Simulation summary

When the reaction Br* + H* → HBr(g) (recombinative desorption) at the two atoms of the upper terrace's last dimer (Si-Br and Ge-H) on otherwise H-covered Si(001)-2×1 with rebonded SB steps (4.73 nm² cell) is calculated with RPBE//r2SCAN+rVV10 (remark: not checked against measurements), the E_rxn to fully separated products is 2.10 eV. When the surface reaction CH2* → CH* + H* over θ-CuAl2(101) (Al/Cu termination) is calculated with rev-vdW-DF2 (remark: not checked against measurements), the reaction energy with each species adsorbed separately is 0.31 eV. We ran optB88-vdW//rev-vdW-DF2 on CH3O* dissociation to CH3* and O* on Mo/Si-terminated t-MoSi2(110) (remark: not checked against measurements) and found that its reaction energy with each species adsorbed separately is -0.78 eV. We ran r2SCAN+rVV10 on the reaction SH* → S* + H* (decomposition of an adsorbed fragment; the group's H moves to a surface As atom that is three or more bonds from its site, and its S atom bonds to a surface Al atom that is two bonds from its site) at two bonded surface atoms (Al-SH and As-H) on AlAs(110), otherwise clean (periodic cell with a 1.36 nm² cross section) (remark: not checked against measurements) and found that its reaction energy (to the product, at the best site found) is 0.56 eV. When the reaction Si-O + HCl → Si-Cl + H-O of one molecule with one Si-O bond in non-crystalline SiOₓ of composition x = 1.75 (Si40O70 cell) (cleavage of one 1.65 Å bond selected for a low-lying TS, attacked Si coordinated to 3 O and 1 Si, departing O to 2 Si, bond angle 135° at that O) is calculated with r2SCAN on r2SCAN+rVV10 geometries (remark: the same calculation in r2SCAN+rVV10 missed its lab check on reaction energies; the glass is a bond-switching model), the energy of the product minus that of the free molecule plus the empty glass is 0.01 eV. We ran r2SCAN+rVV10//rev-vdW-DF2 on the fragmentation of cyclo[CH(SiI)CHCHCHCH] into Cp and SiI (all species adsorbed) on the (210) plane of HfSi (Si termination, axes ordered b < c < a) (remark: not checked against measurements) and found that its reaction energy with each species adsorbed separately is -0.19 eV. We ran r2SCAN+rVV10 on the etch step (*Ge)2(*SiF)SiF + F(g) → Si-F-Si, with the radical bridging the two atoms whose bond has parted (F• breaking the Si-Si dimer bond; Ge in place of two of the site's Si neighbours) on Si(100)-(2×1) passivated with one F per dimer atom (two per dimer) (lateral cell area of 1.18 nm²) (remark: not checked against measurements; its electronic state is in doubt) and found that its reaction energy relative to the separated reactants is -3.81 eV. When the etch step (*O)2SiF2 + ClF3(g) → (*O)SiF3 + *OClF2 (ClF3 breaking the Si-O back bond) on amorphous SiO2 with 4.1 F per nm² (at the Si that starts bonded to F at 1.56, F at 1.58, O at 1.60 and O at 1.61 Å, whose 1.61 Å bond breaks, 1.45 nm² cell) is calculated with HSE06-D3(BJ)//r2SCAN+rVV10 (remark: not checked against measurements; one patch of a glass that a learned potential made; one site of one small amorphous model; other bonds change too; the surface is metastable, as it has a lower form), the reaction energy ΔE at the best site identified (product minus isolated reactants) is -0.49 eV. We ran r2SCAN on r2SCAN+rVV10 geometries on the reaction Hf-O + HBr → Hf-Br + H-O of one molecule with one Hf-O bond in non-crystalline HfSiO4 (minimum over the sampled bonds of this type) (remark: the same calculation in r2SCAN+rVV10 missed its lab check on reaction energies; a learned potential made the glass; the search is unsure in glasses with a metal; the attacked bond doesn't fully break) and found that its energy of the product minus that of the free molecule plus the empty glass is -0.98 eV. We ran r2SCAN+rVV10 on the reaction Si-O + H2 → Si-H + H-O of one molecule with one Si-O bond in non-crystalline ZrSiO4 (site selected as typical, Si–O distance 1.64 Å, first shell of 4 O for the attacked Si and 2 Si for the leaving O, Si–O–Si = 120°) (remark: this method missed its lab check on reaction energies; a learned potential made the glass; other bonds change too; the search is unsure in glasses with a metal) and found that its energy of the product minus that of the free molecule plus the empty glass is 1.73 eV. When the reaction Ta(NH3)Cp2* → TaCp2* + NH3* on N-terminated ε-TaN(10-11) is calculated with RPBE//rev-vdW-DF2 (remark: this method puts whole depositions too far uphill), the reaction energy with each species adsorbed separately is -1.83 eV. When the elementary step CH3N(C)CHCHO* + * → CH3N(C)CHCO* + H* on Co(0001) is calculated with optB88-vdW//rev-vdW-DF2 (remark: not checked against measurements), the reaction energy with each species adsorbed separately is -0.02 eV. We ran rev-vdW-DF2 on the reaction Ir(cyclo[CH2CHCHCHCHCH])(MeCp)* → Ir(MeCp)* + cyclo[CH2CHCHCHCHCH]* on Ir(100) (remark: this method puts whole depositions too far uphill; a bond is so stretched that an adsorbate may be little more than its pieces; an adsorbate's ring lies on the surface, and has nearly left its metal) and found that its reaction energy with each species adsorbed separately is -0.87 eV. We ran r2SCAN+rVV10//rev-vdW-DF2 on the reaction SiH3Cl* → SiH3* + Cl* on Ni-terminated δ-Ni2Si(100) (axes b < a < c) precovered with 2.9 CH2CHCH2 per nm² (simulation cell of 1.05 nm² in the surface plane) (remark: not checked against measurements; the layer rearranges into a higher form than its reference, and a lower one may exist) and found that its reaction energy with each species adsorbed separately is -0.50 eV. We ran optB88-vdW//rev-vdW-DF2 on the reaction Ru(chd)(CO)3* + O* → Ru(CO)3* + cyclo[CH(O)CH2CH2CHCHCH]* on Ru(10-15) (chd: 1,3-cyclohexadiene) (remark: this method puts whole depositions too far uphill) and found that its reaction energy with each species adsorbed separately is -0.02 eV. When the reaction H2(g) + Cl* → H* + HCl(g) (exchange with a surface group; the molecule's H atom bonds to the surface group's Cl atom, and the rest of the molecule stays on the surface) at a surface In atom on otherwise clean 2×2 reconstruction of the InP(111)A face (H on an adjacent P, 1.80 nm² surface cell) is calculated with rev-vdW-DF2//r2SCAN+rVV10 (remark: not checked against measurements), the overall reaction energy, from separated reactants to separated products is 1.27 eV. We ran RPBE//rev-vdW-DF2 on the reaction CH3O* → CH3* + O* on Rh(100) (remark: not checked against measurements) and found that its reaction energy with each species adsorbed separately is 0.01 eV. When the reaction O-H* + O-Ga(OH)2* → (O)2Ga(OH)* + H2O (condensation; following O-H* + GaMe3 → O-GaMe2* + CH4 and then O-GaMe2* + H2O → O-GaMe(OH)* + CH4 and then O-GaMe(OH)* + H2O → O-Ga(OH)2* + CH4; the grafted Ga is bonded to one O and one OH of the surface) on hydroxylated β-Ga2O3(010), with 5.8 terminal OH and 5.8 bridging OH per nm² (1.37 nm² cell) is calculated with ωB97M-V//r2SCAN+rVV10 (remark: not checked against measurements), the E_rxn to the isolated products, best site sampled is 1.19 eV. When the reaction AlMe2* → AlMe* + Me* (further dissociation; following AlMe3 → AlMe2* + Me*; the grafted Al is bonded to three N and one Si of the surface) on bare β-Si3N4(0001) (periodic cell with a 1.50 nm² cross section) is calculated with rev-vdW-DF2//r2SCAN+rVV10 (remark: not checked against measurements; a ligand had already left the adsorbed group, unlike in the equation; the starting fragment isn't quite the equation's), the reaction energy is 0.22 eV and the reaction energy (to the product, at the best site found) is -1.20 eV. We ran optB88-vdW//rev-vdW-DF2 on the reaction Al(N(CH3)2)(iPr-amd)* → Al(iPr-amd)* + N(CH3)2* on Al-terminated Ni2Al3(10-11) (iPr-amd: N,N'-diisopropylacetamidinate) (remark: this method puts whole depositions too far uphill) and found that its reaction energy with each species adsorbed separately is -0.01 eV. We ran optB88-vdW//rev-vdW-DF2 on the reaction CH3C* → CH2C* + H* on Al-terminated NiAl(100) (remark: not checked against measurements) and found that its reaction energy with each species adsorbed separately is 0.02 eV. We ran rev-vdW-DF2 on the dissociation step Mo(NH)(PF3)4(ad) → Mo(NH)(PF3)3(ad) + PF3(ad) on β-Mo2N(001) with mixed Mo/N termination (remark: this method puts whole depositions too far uphill; a bond is so stretched that an adsorbate may be little more than its pieces) and found that its reaction energy with each species adsorbed separately is -0.38 eV. When the reaction TiCpCl3* + Si* → TiCpCl2* + SiCl* on Si/Ti-terminated C54-TiSi2(131) (axes a < b < c) is calculated with r2SCAN+rVV10//rev-vdW-DF2 (remark: this method puts whole depositions too far uphill), the reaction energy with each species adsorbed separately is -0.61 eV. When *CH3CH2CH2 → *CH3CHCH2 + *H on the Si/Ti-terminated Ti5Si3(0001) facet is calculated with RPBE//rev-vdW-DF2 (remark: not checked against measurements; the program warned about an electronic state), the reaction energy with each species adsorbed separately is -0.56 eV.